Simulation summary

At the DFT (PBE) level, tetragonal FeNi₂P₂ (space group P4̄m2, #115) (compare: mixture) shows a band gap in PBE of 0.00 eV.